Calculated properties

When Cs substituting for Ba in Ba2SrAu (space group P4/mmm, No. 123) (1 out of 16) is calculated with DFT-r2SCAN, the electronic density of states near the Fermi level (within about 0.4 eV) is 1.003 states/eV per atom. When a neutral Se vacancy (next to 1 Ta and 2 W) in a sheet of TaWS2Se2 (36-atom cell, from the pure elements) is calculated with SevenNet-l3i5 (machine-learned potential), the energy of formation is 1.7 eV. When the CaNb2O6 (010) surface (space group C2/m, No. 12) (5.7 Å thick layer) is calculated with HSE12s, the ionisation energy is 7.8 eV. We ran DFT (LDA) on a neutral vacancy on the O sublattice (next to 2 Ru and 1 W) in WRuO4 (space group Cmmm, No. 65) (24-atom simulation cell) and found that its electronic density of states near the Fermi level (within about 0.4 eV) is 0.513 states/eV per atom.